* CO₆Si₂ (C2): vdW-DF-C09 conduction-band effective mass 0.58 m₀
* AlBBaF₂O₃ (P6̄2c), +0.75% [0001] uniaxial strain: GGA-PBEsol conduction-band effective mass 0.45 m₀
* AlN₂Sc (R3̄m): LDA conduction-band effective mass 0.32 m₀
* MoO₆W (P2₁/m), (001) in-plane biaxial strain of -1%: rVV10 conduction-band effective mass 0.51 m₀
* BGa₃N₈Sc₄ (Pm): GGA-PBE conduction-band effective mass 0.33 m₀
* S₅SeZn₆ (P3m1), (0001) in-plane biaxial strain of -3%: GGA-PBE conduction-band effective mass 0.17 m₀
* orthorhombic magnesium silicon nitride, +1.6% biaxial strain in (001), no Poisson relaxation: mBJ conduction-band effective mass 0.37 m₀
* YTaO₄ (yttrium tantalate) (P4̄m2): GGA-PBEsol (remark: doubtful) conduction-band effective mass 0.65 m₀